At the PBEsol level, SrFe<sub>2</sub>Se<sub>6</sub> (space group P-31m) shows a magnetic moment per atom of 0.19 μ_B/atom.

According to PBEsol+U, Rb<sub>2</sub>PuO<sub>2</sub>Cl<sub>4</sub> (space group C2/m) (+2.4% (001) biaxial strain) has a magnetic moment per atom of 0.22 μ_B/atom.